Computed values

crystal	space group	method	remark	result
BeO	Fm-3m	HSE06	or more	minimum same-k energy spacing from the lowest conduction band to the next near the conduction band minimum in HSE06 3 eV
MgO	Fm-3m	HSE06	or more	minimum same-k energy spacing from the lowest conduction band to the next near the conduction band minimum in HSE06 3 eV; smallest HSE06 direct gap between the first and second conduction bands near the band edge (up to 5 eV) 5.00 eV
PbSb2O6-type SrSb₂O₆	-	HSE06	or more	minimum same-k energy spacing from the lowest conduction band to the next near the conduction band minimum in HSE06 3 eV
ordered Mg₀.₈Zn₀.₂O	Immm	HSE06	or more	minimum same-k energy spacing from the lowest conduction band to the next near the conduction band minimum in HSE06 3 eV
AcAgO₂	R3̄m	HSE06	or more	minimum same-k energy spacing from the lowest conduction band to the next near the conduction band minimum in HSE06 3 eV
GaAl3O6	R3	HSE06	or more	minimum same-k energy spacing from the lowest conduction band to the next near the conduction band minimum in HSE06 3 eV